## ZrSiC2 (P63mc)
r2SCAN+D3(BJ) results
remark: doubtful
static permittivity: 18

## W2Ta2C3N (Fmm2), -3% (001) biaxial strain
GGA-PBE results
volume: 10 Å³ per atom